formula, case, functional, remark, result
amorphous indium gallium zinc oxide with an atomic ratio of In:Ga:Zn = 2:1:3, "O atom (bonded to 1 In, 1 Ga and 1 Zn at 1.83 to 2.17 Å), quenched structure 7, no defects", DFT-r2SCAN, such values missed their lab check; a learned potential made the glass, ¹⁷O QCC (C_Q) 3.34 MHz; η (EFG) 0.45
amorphous Ga2O3, "O atom (neighbours Ga at 1.87 Å (which has 4 O), Ga at 1.93 Å (6 O), Ga at 1.94 Å (3 O); 2.72 Å from the defect) at an O vacancy with one H 3.0 Å away (charge -1; as H on metal; the missing O was bonded to 3 Ga; the metals nearest to the vacant site are Ga at 1.5 Å, Ga at 1.8 Å, Ga at 2.3 Å, Ga at 3.2 Å and Ga at 3.5 Å)", DFT-r2SCAN, such values missed their lab check; a learned potential made the glass; metals trap two of the electrons, ¹⁷O QCC (C_Q) 6.41 MHz; η (EFG) 0.28
amorphous Ga-Zn oxide (Ga:Zn = 5:1), "O atom (bonded to 2 Ga and 2 Zn; to 2 Ga and 1 Zn without the defect; 2.74 Å from the defect) at interstitial H (charge -1; as a hydroxyl; nearest metals Ga at 2.3 Å, Zn at 2.4 Å, Ga at 2.6 Å, Ga at 3.1 Å and Zn at 3.2 Å)", LAK on r2SCAN geometries, such values missed their lab check; a learned potential made the glass; metals trap two of the electrons, ¹⁷O QCC (C_Q) 4.85 MHz
amorphous In-Ga-Zn oxide (In:Ga:Zn = 2:3:1), "O atom (bonded to 1 In and 2 Ga; 2.84 Å from the defect) (the lower in coupling of 2 such) at an O vacancy holding two H (charge 0; as two H on metals; the missing O was bonded to 1 In and 2 Ga; nearest metals Ga at 1.8 Å, In at 2.2 Å, Ga at 2.4 Å, Ga at 3.4 Å and Ga at 3.8 Å)", DFT-r2SCAN, such values missed their lab check; a learned potential made the glass, ¹⁷O QCC (C_Q) 4.48 MHz; η (EFG) 0.81
amorphous indium-zinc oxide (2:1 In:Zn), "O atom (bonded to 3 In and 1 Zn; 2.79 Å from the defect) at interstitial H (charge -1; as a hydroxyl; nearest metals Zn at 2.4 Å, In at 2.5 Å, Zn at 2.8 Å, Zn at 2.8 Å and Zn at 2.9 Å)", HSE06 on r2SCAN geometries, "such values missed their lab check; a learned potential made the glass; it may ionize in a larger cell; metals trap two of the electrons, and in HSE06 such forms are almost never as stable as charge +1; includes a lasting rearrangement of the glass", ¹⁷O QCC (C_Q) 2.73 MHz
amorphous indium gallium zinc oxide with an atomic ratio of In:Ga:Zn = 1:2:1, "O atom (bonded to 1 In, 1 Ga and 2 Zn; 3.42 Å from the defect) at an O vacancy with one H 3.9 Å away (charge -1; as H on metal; the missing O was bonded to 1 In, 2 Ga and 1 Zn; the metals nearest to the vacant site are Ga at 1.8 Å, In at 2.0 Å, In at 2.2 Å, Zn at 2.5 Å and In at 3.2 Å)", HSE06 on r2SCAN geometries, "such values missed their lab check; a learned potential made the glass; the structure isn't a minimum in HSE06; metals trap two of the electrons, and in HSE06 such forms are almost never as stable as charge +1", ¹⁷O QCC (C_Q) 1.29 MHz
amorphous In-Ga-Zn oxide (In:Ga:Zn = 2:1:1), "O atom (bonded to 2 In and 1 Ga; to 3 In and 1 Ga without the defect; 3.26 Å from the defect) at an O vacancy holding one H (charge -1; as H on metal; the missing O was bonded to 1 In, 2 Ga and 1 Zn; nearest metals Ga at 1.6 Å, Ga at 1.6 Å, Zn at 2.1 Å, In at 2.1 Å and In at 3.7 Å)", LAK on r2SCAN geometries, "such values missed their lab check; a learned potential made the glass; it may ionize in a larger cell; metals trap two of the electrons, and in HSE06 such forms are almost never as stable as charge +1", ¹⁷O QCC (C_Q) 3.66 MHz
amorphous In-Ga oxide (In:Ga = 2:1), "O atom (bonded to 3 In and 1 Ga; 3.12 Å from the defect) at an O vacancy holding one H (charge -1; as H on metal; the missing O was bonded to 2 In and 1 Ga; nearest metals Ga at 1.9 Å, In at 2.1 Å, In at 2.3 Å, In at 3.2 Å and Ga at 3.3 Å)", HSE06 on r2SCAN geometries, "such values missed their lab check; a learned potential made the glass; metals trap two of the electrons, and in HSE06 such forms are almost never as stable as charge +1; the sign means little, as η is near 1", ¹⁷O QCC (C_Q) 1.72 MHz
amorphous In-Ga-Zn oxide (In:Ga:Zn = 3:1:2), "O atom (bonded to 3 In and 1 Zn; 3.47 Å from the defect) at interstitial H (charge -1; as a hydroxyl; nearest metals Zn at 2.6 Å, In at 2.8 Å, Ga at 2.8 Å, In at 2.8 Å and Zn at 2.9 Å)", DFT-r2SCAN, "such values missed their lab check; a learned potential made the glass; it may ionize in a larger cell; metals trap two of the electrons, and in HSE06 such forms are almost never as stable as charge +1", ¹⁷O QCC (C_Q) 3.99 MHz; η (EFG) 0.14
amorphous indium-gallium oxide (1:5 In:Ga), "O atom (bonded to 3 Ga; 1.81 Å from the defect) at interstitial H (charge -1; as a hydroxyl; nearest metals Ga at 2.4 Å, Ga at 2.5 Å, Ga at 2.5 Å, Ga at 2.7 Å and Ga at 2.8 Å)", LAK on r2SCAN geometries, "such values missed their lab check; a learned potential made the glass; metals trap two of the electrons, and in HSE06 such forms are almost never as stable as charge +1", ¹⁷O QCC (C_Q) -2.68 MHz
amorphous InGaZnO₄ (a-InGaZnO₄), "O atom (bonded to 1 In, 1 Ga and 2 Zn; to 1 In, 1 Ga and 1 Zn without the defect; 3.24 Å from the defect) at an O vacancy with one H 2.1 Å away (charge -1; as H on metal; the missing O was bonded to 1 Ga and 2 Zn; the metals nearest to the vacant site are Zn at 1.4 Å, Ga at 1.6 Å, Zn at 2.8 Å, Zn at 3.4 Å and Zn at 3.6 Å)", DFT-r2SCAN, "such values missed their lab check; a learned potential made the glass; metals trap two of the electrons, and in HSE06 such forms are almost never as stable as charge +1", ¹⁷O QCC (C_Q) -2.51 MHz; η (EFG) 0.52
amorphous indium-zinc oxide (1:3 In:Zn), "O atom (bonded to 2 In and 1 Zn; 3.86 Å from the defect) at an O vacancy (charge +2; the missing O was bonded to 1 In and 3 Zn; nearest metals Zn at 2.3 Å, Zn at 2.3 Å, Zn at 2.5 Å, In at 2.5 Å and Zn at 3.1 Å)", HSE06 on r2SCAN geometries, such values missed their lab check; a learned potential made the glass; includes a lasting rearrangement of the glass, ¹⁷O QCC (C_Q) 5.78 MHz